DFT results

Calculations on defect chalcopyrite zinc gallium selenide (at 600 K) with DFT-r2SCAN yield a frequency below which phonons contribute 50% of κ_L of 40 1/cm and a frequency below which phonons contribute 90% of κ_L of 74 1/cm.
With r2SCAN+rVV10, we obtain for silver tungsten sulfide (Ag2WS4) (P-42m) (at 300 K) a frequency below which phonons contribute 50% of κ_L of 27 1/cm and a frequency below which phonons contribute 90% of κ_L of 85 1/cm.
With r2SCAN+rVV10, we obtain for Mo3 Se6 Te2 W1 (P-6m2) (at 300 K) a frequency below which phonons contribute 50% of κ_L of 64 1/cm and a frequency below which phonons contribute 90% of κ_L of 115 1/cm.
With r2SCAN+rVV10, we obtain for Pd1 S2 Se1 Si1 (C2/m) (at 600 K) a frequency below which phonons contribute 50% of κ_L of 65 1/cm and a frequency below which phonons contribute 90% of κ_L of 180 1/cm.
Calculations on Ba1 Ga2 Se4 (I422) (at 600 K) with r2SCAN+rVV10 yield a frequency below which phonons contribute 50% of κ_L of 47 1/cm and a frequency below which phonons contribute 90% of κ_L of 133 1/cm.
With DFT-r2SCAN, we obtain for magnesium aluminate spinel (Fd-3m) (at 600 K) a frequency below which phonons contribute 50% of κ_L of 134 1/cm and a frequency below which phonons contribute 90% of κ_L of 421 1/cm.
Calculations on La1 Sc1 Se3 (Pnma) (at 300 K) with r2SCAN+rVV10 yield a frequency below which phonons contribute 50% of κ_L of 56 1/cm and a frequency below which phonons contribute 90% of κ_L of 147 1/cm.
Calculations on Mn3 O10 Sr4 (Cmce) (at 300 K) with r2SCAN+U yield a frequency below which phonons contribute 50% of κ_L of 73 1/cm and a frequency below which phonons contribute 90% of κ_L of 420 1/cm.